a single Co adatom on Cu(100) with Ta in a quarter of its top layer / r²SCAN+rVV10 (remark: the added element's arrangement is assumed) / shortest distance to an Ta atom at the transition state of the lowest-barrier hop 2.26 angstrom / adatom z coordinate at the saddle point of the easiest hop, with the clean surface's topmost atom at z = 0 1.67 angstrom / net atomic charge from Bader analysis at the saddle of the easiest hop -0.09 e / unsigned Hirshfeld spin moment of the adatom in the transition state for the easiest hop 1.81 μB